First-principles data

We ran HISS on tungsten on the zinc site with added hydrogen near the interface of a-Al2O3 on a-InGaZn4O7 (6.9 Å into the a-InGaZn4O7 from interface 1) (remark: one site in one model; the glass itself may hold the carrier; a lower state of another sort isn't counted; not checked against measurements) and found that its E(+4/+3) − EV, with EV of amorphous InGaZn4O7 is 3.35 eV. When C_i near the a-HfO2/a-InGaZn4O7 interface (4.5 Å into the amorphous InGaZn4O7 from interface 2, bonded to 3 O at charge +4, bonded to 1 Ga + 2 O at charge +2) is calculated with HISS (remark: one site in one model; the glass itself may hold the carrier; not converged with the cell's size; the same calculation in HSE06 missed its lab check), the E(+4/+2) − EV, with EV of amorphous InGaZn4O7 is 2.79 eV.